First-principles data

InAs, Te_{As} center, charge +1
functional: DFT (r2SCAN)
shortest Te–In distance around Te (×4): 2.90 Å

InP, Te_{P} center, charge +1
functional: DFT (r2SCAN)
shortest Te–In distance around Te (×4): 2.87 Å
harmonic tellurium–indium stretch constant for the 4 closest indium atoms: 3.7 eV/Å²